DFT results

Calculations on In2GeSiO7 (Cm, #8) with r2SCAN yield an electron effective mass m* of 0.32 m₀. Calculations on Pb3Sn2Se2Te3 (I4mm) with PBEsol (remark: doubtful: the gap is so narrow that the bands may be inverted) yield an electron effective mass m* of 0.22 m₀. Calculations on Na2SeO (P31m, #157) with PBE yield an electron effective mass m* of 0.41 m₀. Calculations on ZnBe5Hg3Cd3S12 (P31m, #157) (-1.5% (0001) biaxial strain) with GLLB-SC yield an electron effective mass m* of 0.23 m₀. Calculations on Pb2TiHfO6 (Amm2) (at 1.5 GPa) with PBEsol (remark: doubtful) yield an electron effective mass m* of 0.99 m₀. With optB88-vdW, we obtain for MoWS4 (P-6m2, #187) ((0001) biaxial strain, ε∥ = +3%, ε⊥ = 0) an electron effective mass m* of 0.63 m₀. With r2SCAN, we obtain for Sn3Si2 (Cm, #8) (remark: doubtful) an electron effective mass m* of 0.14 m₀. With PBEsol, we obtain for Cd2PbSe3 (Imm2, #44) an electron effective mass m* of 0.34 m₀. Calculations on WCa2TeO8 (I-4, #82) (-3% (100) biaxial strain) with r2SCAN yield an electron effective mass m* of 1.18 m₀. Calculations on SnMg2SiN4 (I-4, #82) (-3% (001) biaxial strain) with vdW-DF-cx yield an electron effective mass m* of 0.27 m₀. With r2SCAN, we obtain for Ruddlesden-Popper Sr2TiO4 (I4/mmm) (at 6 GPa) (remark: doubtful) an electron effective mass m* of 0.63 m₀. With PBEsol, we obtain for In2Zn2CdO6 (R3m, #160) (+1.6% (11-20) biaxial strain) (remark: doubtful: the gap is so narrow that the bands may be inverted) an electron effective mass m* of 0.10 m₀. Calculations on Sc2Ge2Te5 (P-3m1) with LDA yield an electron effective mass m* of 0.50 m₀. With LDA, we obtain for AlInCu2O4 (P2/m, #10) an electron effective mass m* of 0.59 m₀. Calculations on a sheet of CrOCl with PBE+U yield an electron effective mass m* of 1.09 m₀. With rev-vdW-DF2, we obtain for ZnSnO2 (P4mm, #99) an electron effective mass m* of 0.34 m₀.